Computed values

| Formula | Space group | System | Method | Median photon energy hν for optical transitions [eV] |
|---|---|---|---|---|
| SrKP | No. 129 | - | HSE06+BSE | 3.264 |
| Ga<sub>2</sub>SSe<sub>2</sub> | No. 109 | under 2 GPa pressure | DFT (r2SCAN) | 6.109 |